First-principles data

compound & symmetry & functional & result \\
\hline
Co2GeMn4Si & P-4m2 & r2SCAN & unscreened plasma frequency 2.24 eV; r.m.s. Fermi speed 3.16 ×10⁵ m/s; electrical resistivity times electron MFP 34.7 ×10⁻¹⁶ Ω m²; minimum plasma frequency 2.22 eV; ħω_p (max) 2.27 eV; resistivity–mean free path product along the best axis 34.5 ×10⁻¹⁶ Ω m² \\
Ag2IrMg8 & C2/m & r2SCAN & formation enthalpy -0.18 eV atom⁻¹ \\